Calculated properties

Ag1 F4 La1 (I4/mcm) was studied in DFT (r2SCAN), where its density ρ equals 5.59 g/cc, its formation energy ΔE_cp relative to the most competing phases equals 51 meV per atom and its E_coh equals 5.05 eV per atom. Fe1 O2 Rb1 (P41212) was studied in DFT (r2SCAN), where its density ρ equals 4.20 g/cc and its E_coh equals 4.56 eV per atom. Within r2SCAN+rVV10, Al1 Si1 Te3 (R-3) is found to have a density ρ of 5.02 g/cc, a formation energy ΔE_cp relative to the most competing phases of -29 meV per atom and an E_coh of 3.54 eV per atom. Within DFT (r2SCAN), SrReO3 (Pnma) is found to have a density ρ of 8.40 g/cc and an E_coh of 5.78 eV per atom. Within r2SCAN+U, Li2 Ni1 O4 Si1 (Fmm2) is found to have a density ρ of 3.42 g/cc and a formation energy ΔE_cp relative to the most competing phases of 61 meV per atom. O3 Os1 Pb1 (Fd-3m) was studied in DFT (r2SCAN), where its density ρ equals 10.70 g/cc, its formation energy ΔE_cp relative to the most competing phases equals 68 meV per atom, its E_coh equals 5.02 eV per atom and its total density of states (TDOS) at E_F equals 0.47 per eV per atom. I3 Ir1 Te6 (R-3c) was studied in r2SCAN+D4, where its density ρ equals 6.35 g/cc and its formation energy ΔE_cp relative to the most competing phases equals -21 meV per atom. Within DFT (PBE), MnCo2B (Fm-3m) is found to have a density ρ of 7.93 g/cc, a formation energy ΔE_cp relative to the most competing phases of 298 meV per atom, an E_coh of 5.00 eV per atom and a total density of states (TDOS) at E_F of 0.41 per eV per atom.